Relaxed structures from a DFT study of interstitial H near the interface of amorphous SiO2 on monolayer MoS2

They can include metastable forms and reference structures, such as a clean host or a free molecule. Learned potentials proposed many of the starting structures, and made any amorphous part.

A periodic cell (H9Mo16O86S32Si41, charge -1), relaxed in r2SCAN+rVV10:
184
Lattice="12.6898 0 0 0 10.9897 0 0 0 22.2049" pbc="T T T"
S 0.932 0.043 1.549
S 7.263 0.043 1.542
S 10.445 0.035 1.532
S 2.515 2.796 1.547
S 5.684 2.791 1.547
S 8.858 2.787 1.536
S 12.035 2.793 1.534
S 0.933 5.545 1.546
S 7.267 5.53 1.546
S 10.448 5.539 1.54
S 5.682 8.288 1.547
S 8.86 8.291 1.54
S 4.096 0.044 1.554
S 4.099 5.539 1.554
S 2.523 8.287 1.582
S 12.024 8.277 1.551
Mo 0.929 1.877 3.099
Mo 4.101 1.877 3.105
Mo 7.274 1.875 3.098
Mo 10.446 1.871 3.088
Mo 2.514 4.624 3.109
Mo 5.684 4.619 3.106
Mo 8.865 4.617 3.094
Mo 12.032 4.628 3.093
Mo 0.921 7.368 3.113
Mo 4.11 7.366 3.116
Mo 7.276 7.37 3.091
Mo 10.439 7.368 3.1
Mo 2.514 10.127 3.12
Mo 5.684 10.118 3.109
Mo 8.854 10.113 3.091
Mo 12.031 10.112 3.096
S 10.436 0.031 4.63
S 12.029 2.8 4.631
S 7.276 0.045 4.659
S 0.916 0.05 4.666
S 4.103 0.054 4.669
S 2.511 2.79 4.664
S 5.69 2.788 4.663
S 8.866 2.787 4.652
S 0.92 5.535 4.666
S 4.103 5.533 4.67
S 7.28 5.537 4.653
S 10.443 5.536 4.655
S 2.514 8.286 4.671
S 5.703 8.281 4.659
S 8.851 8.283 4.651
S 12.021 8.286 4.665
O 10.81 1.588 7.042
H 10.624 0.703 7.371
O 4.494 9.352 7.449
H 4.334 8.406 7.508
O 11.097 4.108 7.724
O 9.618 8.989 7.724
O 0.568 2.531 7.76
H 10.238 8.24 7.811
Si 11.631 2.61 7.994
O 7.113 9.696 7.982
O 11.282 6.757 8.206
H 12.168 7.071 8.425
Si 5.589 9.968 8.48
O 5.273 0.56 8.575
O 3.048 1.969 8.704
Si 8.356 8.966 8.735
Si 10.978 5.275 8.867
Si 1.495 2.198 9.07
O 7.967 7.465 9.182
O 5.418 3.046 9.331
O 9.41 5.276 9.302
Si 4.506 1.725 9.387
O 6.695 5.229 9.441
O 11.342 2.176 9.544
O 0.863 0.796 9.677
Si 8.058 5.999 9.828
O 5.498 9.279 9.932
O 12.045 4.969 10.001
O 4.056 5.155 10.058
O 8.682 9.784 10.09
O 1.254 3.339 10.168
Si 5.474 4.438 10.159
O 1.536 6.212 10.276
Si 12.101 1.02 10.386
O 11.144 10.7 10.374
O 3.675 7.511 10.598
Si 0.827 4.809 10.811
O 4.353 1.405 10.969
Si 3.016 6.026 11.009
Si 9.65 10.653 11.009
O 9.067 1.185 11.11
Si 4.442 8.799 11.062
O 3.371 10.003 11.299
H 2.346 4.599 11.526
O 8.095 5.968 11.453
O 5.744 4.278 11.762
O 12.402 1.453 11.923
Si 3.691 0.408 12.051
O 10.562 5.942 12.056
O 9.157 3.598 12.212
O 6.946 2.114 12.377
Si 8.569 2.098 12.354
O 0.249 4.976 12.384
Si 9.16 5.221 12.403
O 5.346 8.641 12.42
O 9.696 10.04 12.518
O 0.654 10.066 12.495
O 2.333 1.097 12.587
O 3.239 6.204 12.666
Si 0.797 0.662 12.824
O 12.514 7.594 12.804
Si 11.916 6.091 12.937
Si 5.987 3.269 12.979
O 4.736 0.051 13.249
O 7.258 10.262 13.44
Si 0.638 8.793 13.489
Si 5.724 9.777 13.511
O 4.604 2.735 13.648
O 9.007 1.276 13.702
Si 8.799 10.644 13.738
O 2.17 8.339 13.799
O 8.88 5.517 13.962
Si 2.785 6.849 14.04
O 6.789 3.94 14.236
O 0.432 0.918 14.375
O 11.416 5.974 14.496
O 1.596 6.072 14.874
O 12.655 9.34 14.883
O 4.101 6.902 15.01
O 5.524 9.159 14.989
Si 4 2.849 15.148
O 2.755 3.845 15.145
Si 9.912 6.015 15.095
O 9.291 10.052 15.142
O 9.301 7.449 15.547
Si 0.199 10.806 15.537
O 3.494 1.415 15.697
Si 6.701 3.722 15.838
Si 1.777 4.856 15.921
Si 4.788 8.046 15.897
O 5.134 3.444 16.16
O 7.555 2.416 16.321
Si 9.233 8.893 16.255
O 11.652 0.335 16.403
O 0.456 4.013 16.406
O 9.898 5.008 16.365
O 1.521 10.783 16.472
O 7.299 4.973 16.693
O 3.64 8.803 16.758
Si 2.593 0.907 16.938
O 5.883 7.486 16.981
O 7.878 9.156 17.137
O 10.544 8.951 17.187
O 2.442 5.429 17.298
Si 8.735 4.963 17.489
O 9.523 1.198 17.581
O 1.827 2.139 17.648
Si 11.088 0.915 17.791
Si 8.249 2.154 17.773
Si 0.541 3.13 17.787
O 3.565 0.192 18.014
Si 6.65 8.508 18
O 11.904 2.279 18.139
Si 3.835 9.591 18.157
O 8.775 3.59 18.345
O 8.997 6.224 18.442
O 5.44 9.488 18.541
H 6.638 0.812 18.622
O 12.665 8.601 18.727
Si 11.139 9.15 18.674
O 7.196 1.562 18.847
Si 2.075 5.287 18.882
O 11.217 10.761 18.949
O 0.887 4.164 18.988
O 2.724 8.987 19.166
O 7.358 7.944 19.344
H 3.879 4.105 19.463
O 1.554 6.672 19.495
Si 8.837 7.307 19.635
Si 1.318 8.263 19.589
O 10.081 8.364 19.639
O 3.385 4.879 19.742
O 8.871 6.622 21.092
O 0.943 8.745 21.082
H 8.114 6.113 21.395
H 1.629 8.682 21.759

A periodic cell (H9Mo16O86S32Si41, net moment 1 μB), relaxed in r2SCAN+rVV10:
184
Lattice="12.6898 0 0 0 10.9897 0 0 0 22.2049" pbc="T T T"
S 2.382 2.749 1.526
S 5.557 2.743 1.526
S 8.73 2.737 1.523
S 11.902 2.742 1.521
S 0.801 5.497 1.53
S 3.968 5.488 1.533
S 7.141 5.482 1.529
S 10.319 5.489 1.527
S 5.555 8.236 1.531
S 8.732 8.244 1.528
S 11.894 8.232 1.538
S 0.795 10.984 1.533
S 3.964 10.985 1.528
S 7.137 10.984 1.526
S 10.314 10.978 1.523
S 2.392 8.236 1.565
Mo 0.799 1.828 3.082
Mo 3.969 1.83 3.08
Mo 7.143 1.826 3.082
Mo 10.316 1.823 3.079
Mo 2.384 4.575 3.091
Mo 5.554 4.57 3.086
Mo 8.733 4.567 3.08
Mo 11.902 4.577 3.078
Mo 0.792 7.319 3.097
Mo 3.976 7.312 3.095
Mo 7.15 7.319 3.078
Mo 10.309 7.319 3.088
Mo 2.383 10.079 3.097
Mo 5.552 10.073 3.086
Mo 8.723 10.065 3.082
Mo 11.898 10.067 3.088
S 0.791 0.002 4.65
S 3.969 0.011 4.641
S 2.384 2.74 4.642
S 5.557 2.739 4.642
S 8.733 2.737 4.641
S 11.903 2.751 4.62
S 0.791 5.486 4.65
S 3.972 5.482 4.65
S 7.148 5.485 4.637
S 10.312 5.483 4.636
S 5.569 8.231 4.63
S 8.723 8.234 4.642
S 7.139 10.987 4.642
S 10.302 10.977 4.627
S 2.385 8.239 4.651
S 11.893 8.236 4.651
H 4.846 8.746 6.867
O 11.139 1.341 7.127
H 11.822 6.689 7.231
O 4.601 9.522 7.382
H 10.784 0.529 7.503
O 10.98 3.946 7.666
H 10.241 8.336 7.696
O 9.705 9.146 7.745
O 11.035 6.628 7.783
O 0.636 2.714 7.914
Si 11.694 2.545 8.044
O 7.196 9.837 8.001
Si 5.66 10.077 8.466
Si 10.841 5.244 8.635
O 5.294 0.643 8.698
Si 8.425 9.066 8.731
O 3.104 2.125 8.849
O 8.035 7.542 9.103
Si 1.553 2.316 9.204
O 9.347 5.285 9.239
O 5.511 3.126 9.425
Si 4.567 1.827 9.501
O 6.63 5.4 9.481
O 11.392 2.229 9.625
O 0.924 0.901 9.767
O 12.004 5.115 9.751
Si 8.051 6.097 9.794
O 5.549 9.299 9.879
O 8.735 9.804 10.133
O 4.062 5.128 10.242
Si 5.544 4.5 10.268
O 1.324 3.451 10.359
O 1.655 6.051 10.428
O 11.196 10.729 10.418
Si 12.141 1.053 10.459
Si 0.593 4.859 10.697
O 3.694 7.646 10.686
Si 3.144 6.188 11.031
O 9.116 1.211 11.131
O 4.407 1.553 11.09
Si 4.53 8.944 11.063
Si 9.697 10.678 11.053
O 3.465 10.142 11.286
O 8.132 6.057 11.414
O 5.874 4.351 11.856
O 12.43 1.465 12.001
O 10.579 5.958 11.992
Si 3.746 0.51 12.128
O 9.153 3.64 12.174
O 0.2 4.976 12.284
O 6.981 2.121 12.397
Si 8.605 2.125 12.369
Si 9.166 5.262 12.361
O 5.428 8.737 12.402
O 0.745 10.071 12.502
O 3.134 5.955 12.645
O 9.725 10.072 12.562
O 2.362 1.145 12.66
O 12.541 7.599 12.736
Si 0.837 0.664 12.883
Si 11.905 6.121 12.901
Si 6.064 3.284 13.048
O 4.774 0.098 13.316
Si 0.699 8.765 13.451
O 7.295 10.312 13.54
Si 5.765 9.823 13.565
O 9.058 1.321 13.723
O 4.661 2.78 13.692
O 2.219 8.221 13.68
Si 8.848 10.688 13.795
O 8.905 5.556 13.919
Si 2.778 6.733 14.02
H 6.742 6.826 14.001
O 6.89 3.89 14.315
O 0.445 0.87 14.427
O 11.433 5.992 14.45
O 1.594 6.002 14.881
O 4.13 6.83 14.92
O 0.061 9.268 14.871
O 5.487 9.138 14.992
Si 9.93 6.03 15.072
Si 4.067 2.847 15.206
O 2.817 3.835 15.207
O 9.356 10.08 15.185
O 9.336 7.463 15.525
Si 0.279 10.721 15.567
O 3.58 1.397 15.72
Si 6.777 3.671 15.919
Si 4.801 7.96 15.86
Si 1.799 4.814 15.973
O 5.2 3.432 16.219
O 9.95 4.994 16.312
Si 9.247 8.892 16.27
O 7.604 2.348 16.392
O 0.506 3.935 16.45
O 1.644 10.696 16.427
O 11.763 0.204 16.488
O 7.385 4.914 16.772
O 3.642 8.654 16.755
Si 2.681 0.832 16.94
O 5.923 7.389 16.902
O 7.858 9.122 17.101
O 10.523 8.914 17.243
O 2.441 5.439 17.331
Si 8.855 4.908 17.503
O 9.607 1.111 17.574
O 1.888 2.039 17.662
Si 11.163 0.826 17.845
Si 8.363 2.095 17.816
Si 0.612 3.04 17.827
O 3.645 0.078 17.991
Si 6.668 8.398 17.957
Si 3.848 9.466 18.145
O 11.975 2.194 18.181
O 8.951 3.525 18.332
O 9.157 6.153 18.461
O 5.443 9.325 18.539
O 12.67 8.511 18.707
Si 11.152 9.085 18.72
H 6.774 0.796 18.757
O 7.345 1.547 18.944
Si 2.111 5.248 18.924
O 0.977 4.071 19.023
O 11.257 10.69 19.02
O 2.716 8.905 19.151
O 7.403 7.809 19.272
H 3.952 4.105 19.49
O 1.543 6.601 19.563
Si 8.883 7.224 19.644
Si 1.31 8.198 19.598
O 3.453 4.883 19.75
O 10.104 8.305 19.698
O 8.848 6.545 21.102
O 0.911 8.735 21.064
H 8.066 6.058 21.377
H 1.574 8.672 21.764

A periodic cell (H9Mo16O86S32Si41, charge +1), relaxed in r2SCAN+rVV10:
184
Lattice="12.6898 0 0 0 10.9897 0 0 0 22.2049" pbc="T T T"
S 0.76 0.06 1.49
S 3.932 0.062 1.48
S 7.108 0.061 1.482
S 10.284 0.055 1.485
S 2.349 2.816 1.482
S 5.528 2.81 1.481
S 8.702 2.805 1.485
S 11.871 2.809 1.483
S 7.113 5.548 1.491
S 0.768 5.562 1.491
S 3.936 5.553 1.489
S 10.293 5.552 1.496
S 2.358 8.3 1.521
S 5.526 8.3 1.488
S 8.703 8.308 1.491
S 11.862 8.298 1.501
Mo 0.768 1.893 3.041
Mo 3.938 1.897 3.032
Mo 7.113 1.892 3.04
Mo 10.285 1.889 3.042
Mo 2.353 4.641 3.049
Mo 5.523 4.636 3.043
Mo 8.704 4.632 3.045
Mo 11.874 4.641 3.044
Mo 3.944 7.378 3.05
Mo 7.12 7.385 3.039
Mo 2.351 10.145 3.05
Mo 5.521 10.141 3.038
Mo 8.691 10.132 3.041
Mo 0.761 7.385 3.058
Mo 10.28 7.384 3.052
Mo 11.868 10.133 3.051
S 0.764 0.067 4.607
S 3.936 0.079 4.59
S 7.105 0.063 4.599
S 10.269 0.053 4.588
S 2.355 2.805 4.598
S 5.524 2.805 4.597
S 8.7 2.801 4.602
S 11.875 2.814 4.584
S 3.942 5.549 4.606
S 10.283 5.548 4.602
S 0.764 5.552 4.612
S 7.114 5.551 4.597
S 2.356 8.307 4.607
S 5.534 8.299 4.584
S 8.691 8.302 4.604
S 11.864 8.301 4.614
H 4.848 8.965 6.682
O 11.269 1.294 7.107
H 11.684 6.586 7.083
O 4.614 9.671 7.298
H 10.756 0.545 7.427
O 11.007 3.912 7.676
H 10.29 8.393 7.69
O 9.733 9.187 7.747
O 11.041 6.593 7.801
O 0.683 2.712 7.945
Si 11.743 2.514 8.037
O 7.208 9.835 7.996
Si 5.666 10.078 8.442
Si 10.852 5.207 8.637
Si 8.443 9.071 8.71
O 5.361 0.628 8.832
O 3.143 2.1 8.93
O 8.084 7.53 9.065
Si 1.58 2.288 9.236
O 9.355 5.24 9.269
O 5.537 3.137 9.484
O 6.619 5.425 9.491
Si 4.607 1.825 9.579
O 11.406 2.191 9.616
O 0.945 0.869 9.78
O 11.972 5.077 9.804
Si 8.06 6.094 9.751
O 5.492 9.165 9.769
O 8.725 9.78 10.139
Si 5.546 4.524 10.293
O 4.065 5.143 10.298
O 1.323 3.416 10.401
O 11.197 10.701 10.418
Si 12.155 1.017 10.451
O 1.631 6.017 10.483
Si 0.578 4.815 10.723
O 3.622 7.654 10.791
Si 4.535 8.934 11.028
Si 9.7 10.65 11.044
O 9.102 1.187 11.137
Si 3.116 6.176 11.088
O 4.466 1.601 11.185
O 3.526 10.182 11.247
O 8.145 6.05 11.393
O 5.912 4.393 11.894
O 12.434 1.422 12.001
O 10.577 6.029 12.058
Si 3.773 0.51 12.152
O 9.22 3.626 12.181
O 0.163 4.925 12.316
Si 9.212 5.24 12.253
O 5.495 8.768 12.333
Si 8.657 2.1 12.386
O 7.041 2.182 12.509
O 0.781 10.043 12.52
O 9.738 10.049 12.557
O 2.378 1.133 12.669
O 3.108 5.905 12.699
O 12.583 7.566 12.814
Si 0.853 0.642 12.886
Si 11.937 6.104 12.941
Si 6.075 3.331 13.082
O 4.765 0.067 13.363
Si 0.746 8.756 13.491
Si 5.799 9.812 13.538
O 7.312 10.362 13.519
O 9.131 1.309 13.734
O 2.263 8.21 13.718
O 4.72 2.805 13.77
Si 8.874 10.674 13.79
O 8.838 5.474 13.905
Si 2.785 6.709 14.067
H 7.978 4.906 14.178
O 0.464 0.856 14.43
O 6.899 4.042 14.387
O 11.382 5.926 14.466
O 1.581 6.015 14.938
O 4.151 6.791 14.948
O 5.592 9.037 14.93
O 0.095 9.257 14.9
Si 9.926 6.011 15.13
O 2.8 3.849 15.218
O 9.355 10.038 15.175
Si 4.039 2.856 15.25
O 9.278 7.427 15.487
Si 0.28 10.723 15.581
O 3.563 1.407 15.754
Si 4.831 7.951 15.85
Si 6.728 3.693 16.023
Si 1.786 4.815 16.021
O 5.164 3.46 16.267
O 9.867 4.931 16.306
Si 9.234 8.866 16.27
O 7.579 2.369 16.401
O 11.72 0.19 16.452
O 0.486 3.932 16.47
O 1.615 10.721 16.484
O 3.691 8.725 16.694
O 7.353 4.934 16.849
O 5.924 7.372 16.916
Si 2.668 0.846 16.987
O 7.858 9.1 17.103
O 10.525 8.834 17.215
O 2.43 5.407 17.387
O 9.58 1.095 17.549
Si 8.832 4.885 17.571
O 1.887 2.063 17.702
Si 11.14 0.804 17.821
Si 8.338 2.063 17.831
Si 0.585 3.036 17.852
O 3.647 0.088 18.019
Si 6.668 8.38 17.973
Si 3.862 9.472 18.129
O 11.95 2.169 18.162
O 8.92 3.491 18.366
O 9.197 6.14 18.473
O 5.453 9.323 18.538
O 12.677 8.489 18.663
Si 11.158 9.049 18.697
H 6.777 0.722 18.79
O 7.307 1.511 18.934
Si 2.073 5.221 18.984
O 11.233 10.657 18.977
O 0.911 4.067 19.054
O 2.725 8.861 19.09
O 7.413 7.78 19.271
O 1.53 6.598 19.59
Si 1.312 8.196 19.577
Si 8.894 7.211 19.665
O 10.114 8.289 19.688
H 3.713 3.92 19.798
O 3.386 4.821 19.831
O 0.907 8.8 21.01
O 8.857 6.515 21.105
H 8.042 6.143 21.459
H 1.535 8.728 21.741

A periodic cell (H9Mo16O86S32Si41, charge -1), relaxed in r2SCAN+rVV10:
184
Lattice="12.6898 0 0 0 10.9897 0 0 0 22.2049" pbc="T T T"
S 2.543 2.703 1.512
S 5.716 2.698 1.513
S 8.888 2.692 1.506
S 12.063 2.696 1.503
S 4.129 5.445 1.52
S 7.297 5.438 1.517
S 10.478 5.443 1.506
S 0.962 5.45 1.51
S 2.554 8.192 1.542
S 5.714 8.193 1.517
S 8.888 8.199 1.51
S 12.055 8.187 1.514
S 0.958 10.94 1.515
S 4.126 10.941 1.516
S 7.296 10.939 1.511
S 10.474 10.933 1.504
Mo 0.958 1.783 3.067
Mo 4.129 1.785 3.068
Mo 7.303 1.781 3.068
Mo 10.475 1.778 3.061
Mo 2.543 4.53 3.075
Mo 5.714 4.526 3.075
Mo 8.893 4.523 3.063
Mo 12.062 4.532 3.059
Mo 0.953 7.275 3.075
Mo 4.137 7.272 3.082
Mo 7.308 7.276 3.064
Mo 10.47 7.274 3.065
Mo 2.544 10.032 3.082
Mo 5.713 10.028 3.075
Mo 8.884 10.02 3.065
Mo 12.059 10.021 3.066
S 2.542 2.696 4.629
S 5.717 2.694 4.629
S 8.894 2.693 4.623
S 12.06 2.705 4.605
S 0.95 5.443 4.63
S 4.131 5.439 4.636
S 7.309 5.442 4.623
S 10.473 5.441 4.615
S 2.542 8.194 4.635
S 5.728 8.19 4.626
S 8.886 8.189 4.624
S 12.053 8.19 4.629
S 0.949 10.946 4.631
S 7.303 10.941 4.629
S 10.467 10.931 4.608
S 4.129 10.954 4.629
O 11.017 1.41 7.127
H 4.745 8.567 7.12
H 11.754 6.779 7.284
O 4.555 9.458 7.427
H 10.691 0.59 7.513
O 10.88 4.001 7.663
H 10.133 8.366 7.705
O 10.921 6.682 7.758
O 9.6 9.179 7.755
O 0.537 2.77 7.893
Si 11.598 2.603 8.046
O 7.123 9.914 8.057
Si 5.574 10.101 8.512
O 5.148 0.662 8.641
Si 10.738 5.303 8.628
O 3.01 2.197 8.818
Si 8.338 9.104 8.767
O 7.907 7.579 9.092
Si 1.46 2.381 9.186
O 9.239 5.339 9.216
O 5.426 3.131 9.43
Si 4.457 1.847 9.484
O 6.519 5.418 9.466
O 11.311 2.284 9.626
O 0.843 0.96 9.739
O 11.922 5.199 9.719
Si 7.933 6.131 9.787
O 5.492 9.371 9.946
O 8.694 9.793 10.179
O 1.221 3.517 10.332
Si 5.452 4.507 10.278
O 3.958 5.108 10.274
O 1.584 6.11 10.405
O 11.129 10.777 10.4
Si 12.069 1.104 10.455
Si 0.506 4.934 10.68
O 3.702 7.629 10.677
O 9.051 1.235 11.131
O 4.285 1.529 11.053
Si 3.067 6.209 11.055
Si 4.484 8.942 11.129
Si 9.647 10.707 11.078
O 3.377 10.107 11.334
O 8.013 6.094 11.399
O 5.822 4.36 11.853
O 12.373 1.509 11.99
O 10.451 5.958 11.975
Si 3.677 0.495 12.14
O 9.022 3.673 12.174
O 0.09 5.031 12.255
O 6.886 2.11 12.354
Si 8.51 2.143 12.366
Si 9.029 5.296 12.368
O 5.37 8.739 12.463
O 0.624 10.093 12.48
O 9.716 10.128 12.591
O 2.289 1.134 12.665
O 2.994 5.989 12.652
O 12.362 7.641 12.704
Si 0.757 0.675 12.88
Si 11.771 6.149 12.889
Si 5.986 3.273 13.036
O 4.751 0.127 13.288
Si 0.549 8.783 13.432
O 7.263 10.334 13.49
O 4.564 2.794 13.643
Si 5.725 9.841 13.627
O 8.979 1.363 13.724
O 2.045 8.22 13.672
Si 8.793 10.722 13.813
O 8.757 5.623 13.913
Si 2.652 6.754 14.063
O 6.833 3.811 14.316
O 0.352 0.888 14.417
O 11.291 6.004 14.433
O 1.428 5.966 14.847
O 12.571 9.3 14.834
H 6.185 7.013 14.939
O 3.937 6.812 14.973
Si 9.79 6.083 15.067
O 5.465 9.26 15.076
Si 3.963 2.818 15.157
O 2.728 3.822 15.167
O 9.299 10.14 15.214
O 9.26 7.533 15.526
Si 0.184 10.728 15.55
O 3.455 1.361 15.613
Si 5.14 7.731 15.753
Si 6.687 3.607 15.92
Si 1.716 4.803 15.94
O 5.109 3.343 16.191
O 9.797 5.047 16.306
Si 9.22 8.947 16.307
O 7.546 2.312 16.423
O 1.575 10.618 16.354
O 11.719 0.268 16.506
O 0.461 3.897 16.478
O 7.242 4.861 16.781
O 3.895 8.459 16.756
Si 2.634 0.742 16.862
O 6.06 7.375 17.182
O 10.556 8.92 17.215
O 7.913 9.217 17.229
O 2.397 5.433 17.273
Si 8.707 4.941 17.502
O 1.843 1.938 17.624
O 9.588 1.157 17.655
Si 0.628 2.996 17.845
O 3.641 10.979 17.85
Si 11.145 0.85 17.891
Si 8.31 2.109 17.853
Si 3.952 9.381 18.043
Si 6.721 8.489 18.112
O 11.973 2.197 18.262
O 8.859 3.566 18.347
O 8.973 6.202 18.45
O 5.5 9.45 18.636
O 0.041 8.533 18.662
Si 11.204 9.074 18.686
H 6.744 0.786 18.795
Si 2.139 5.248 18.87
O 7.3 1.549 18.984
O 1.063 4.021 19.027
O 11.259 10.675 19.027
O 2.784 8.863 19.075
H 4.181 4.407 19.156
O 1.528 6.576 19.534
O 7.497 8.017 19.476
Si 1.383 8.19 19.528
O 3.532 4.928 19.636
Si 8.917 7.261 19.676
O 10.219 8.242 19.683
O 1.017 8.736 21.015
O 8.97 6.502 21.105
H 8.218 5.95 21.337
H 1.751 8.783 21.635

A periodic cell (H9Mo16O86S32Si41, net moment 1 μB), relaxed in r2SCAN+rVV10:
184
Lattice="12.6898 0 0 0 10.9897 0 0 0 22.2049" pbc="T T T"
S 3.983 0.155 1.442
S 7.161 0.155 1.444
S 2.398 2.905 1.446
S 5.581 2.897 1.443
S 3.988 5.638 1.444
S 10.336 0.148 1.459
S 0.81 0.15 1.456
S 8.755 2.902 1.455
S 11.923 2.904 1.454
S 7.172 5.637 1.462
S 10.352 5.646 1.48
S 0.817 5.655 1.459
S 2.407 8.396 1.491
S 5.581 8.393 1.45
S 8.758 8.398 1.456
S 11.908 8.393 1.478
Mo 0.818 1.981 3.004
Mo 3.99 1.988 2.991
Mo 7.162 1.982 3.001
Mo 10.336 1.986 3.006
Mo 2.404 4.731 3.007
Mo 5.574 4.722 3
Mo 8.759 4.724 3.019
Mo 11.932 4.731 3.016
Mo 0.809 7.476 3.025
Mo 3.994 7.465 3.003
Mo 7.174 7.476 3.001
Mo 10.331 7.481 3.024
Mo 2.401 10.241 3.011
Mo 5.572 10.237 2.995
Mo 8.734 10.223 3.004
Mo 11.923 10.227 3.021
S 10.313 0.146 4.544
S 3.99 0.171 4.548
S 5.582 8.392 4.534
S 0.821 0.159 4.569
S 7.152 0.155 4.557
S 2.408 2.897 4.554
S 5.575 2.896 4.553
S 8.748 2.89 4.565
S 11.931 2.901 4.552
S 0.826 5.643 4.574
S 3.995 5.639 4.557
S 7.161 5.643 4.556
S 10.345 5.645 4.572
S 2.412 8.399 4.562
S 8.738 8.396 4.565
S 11.919 8.398 4.582
H 4.917 9.056 6.544
H 10.579 0.946 6.795
H 11.04 6.359 6.81
O 11.426 1.201 7.175
O 4.618 9.611 7.28
O 10.941 3.849 7.712
H 10.292 8.307 7.75
O 11.012 6.507 7.769
O 9.696 9.072 7.768
O 0.686 2.721 7.987
Si 11.75 2.493 8.052
O 7.192 9.777 8.06
Si 5.637 10.005 8.448
Si 10.803 5.161 8.658
Si 8.434 9.003 8.756
O 5.328 0.55 8.875
O 3.136 2.083 8.954
O 8.04 7.481 9.148
Si 1.577 2.277 9.268
O 9.321 5.182 9.325
O 5.532 3.071 9.524
O 6.591 5.371 9.543
Si 4.592 1.766 9.598
O 11.421 2.179 9.642
O 0.955 0.855 9.817
O 11.968 5.076 9.793
Si 8.036 6.041 9.828
O 5.395 9.072 9.758
O 8.739 9.739 10.172
Si 5.54 4.454 10.341
O 1.321 3.402 10.441
O 4.04 5.052 10.378
Si 12.15 0.992 10.463
O 1.624 5.99 10.545
O 11.215 10.664 10.459
Si 0.545 4.794 10.739
O 3.648 7.558 10.989
Si 4.536 8.874 11.08
Si 9.711 10.62 11.068
O 9.135 1.161 11.161
O 4.425 1.531 11.202
Si 3.1 6.082 11.168
O 3.502 10.099 11.321
O 8.096 6.017 11.456
O 5.887 4.313 11.938
O 12.434 1.399 12.022
O 10.547 5.954 12.03
Si 3.757 0.45 12.186
O 9.164 3.609 12.209
O 0.146 4.895 12.34
O 5.552 8.77 12.348
Si 8.651 2.083 12.396
Si 9.141 5.234 12.388
O 7.02 2.07 12.456
O 0.76 10.005 12.536
O 9.741 10.029 12.591
O 2.368 1.084 12.725
O 3.035 5.773 12.807
O 12.559 7.523 12.794
Si 0.832 0.601 12.903
Si 11.87 6.066 12.937
Si 6.108 3.228 13.095
O 4.758 0.032 13.404
Si 0.685 8.714 13.493
Si 5.82 9.796 13.57
O 7.321 10.351 13.59
O 4.669 2.718 13.723
O 9.123 1.298 13.757
O 2.213 8.174 13.756
Si 8.891 10.666 13.826
O 8.862 5.521 13.946
H 2.674 4.037 14.1
Si 2.784 6.714 14.113
O 6.872 3.806 14.409
O 0.448 0.815 14.454
O 11.405 5.931 14.49
O 0.036 9.221 14.904
O 2.781 3.787 15.044
O 1.623 5.976 15.034
O 4.162 6.776 14.963
O 5.577 9.024 14.96
Si 9.891 5.978 15.1
Si 4.127 2.715 15.233
O 9.38 10.036 15.212
O 9.32 7.418 15.555
Si 0.247 10.677 15.599
O 3.485 1.371 15.765
Si 4.864 7.919 15.885
Si 6.75 3.616 16.014
Si 1.775 4.784 16.094
O 5.134 3.413 16.262
O 9.904 4.926 16.326
Si 9.26 8.85 16.298
O 11.737 0.2 16.503
O 7.507 2.275 16.526
O 0.528 3.857 16.502
O 1.607 10.629 16.477
O 3.697 8.642 16.742
O 7.351 4.863 16.846
O 5.96 7.346 16.943
Si 2.633 0.754 17.014
O 7.877 9.093 17.134
O 10.548 8.868 17.25
O 2.609 5.163 17.403
O 9.571 1.057 17.621
Si 8.842 4.864 17.551
O 1.848 1.964 17.723
Si 11.129 0.772 17.881
Si 8.338 2.044 17.925
Si 0.584 2.964 17.915
O 3.654 0.027 18.01
Si 6.704 8.361 18.004
O 11.929 2.152 18.224
Si 3.881 9.415 18.166
O 8.954 3.482 18.373
O 9.164 6.131 18.46
O 5.467 9.286 18.564
O 0.009 8.457 18.673
Si 11.176 9.02 18.734
H 6.847 0.732 19.031
Si 2.164 5.118 19.011
O 11.27 10.628 19.033
O 7.384 1.524 19.107
O 0.958 4.014 19.078
O 2.738 8.835 19.136
O 7.431 7.781 19.318
O 1.577 6.533 19.448
Si 1.328 8.128 19.578
Si 8.905 7.167 19.686
O 10.137 8.239 19.706
O 3.491 4.682 19.797
H 3.537 4.722 20.758
O 0.909 8.614 21.038
O 8.89 6.43 21.096
H 8.088 6.166 21.565
H 1.529 8.57 21.786
